Simulation summary

At the r2SCAN+U+rVV10 level, Rb₂NiMnCl₆ (P4/mmm) shows a max. atomic moment of 4.40 μB, a μ_0M of 0.00 T and a FM stabilisation energy against the most favourable competing order of -94 meV per magnetic atom.